{"compound": "bare Pt(111)", "system": "ordered monolayer of the amine C8H19N (R-NH2 → RNH2*, R = octyl), 3.75 molecules per nm², 1 per cell", "method": "BEEF-vdW on rev-vdW-DF2 geometries", "remark": "not checked against measurements", "average reaction energy per adsorbate (uncoated surface and gas as reference, negative = favourable) [eV]": -1.13, "substrate work function before coating [eV]": 5.92}